Simulation summary

Formula  Symmetry  Functional  Result
LaAlGe2O7  P21/c  HSE06  theoretical band gap 5.34 eV
Mg30ZnNiO32  P4/mmm  r2SCAN+U  m_h* (ab plane) 2.5 m₀; c-axis hole effective mass 47 m₀